Simulation summary

monoclinic W7Ta [No. 10], uniaxially strained by -2.25% along [001] by PBEsol => longest distance from Ta to its first shell of neighbours 2.763 Å, mean transverse strain 0.681 %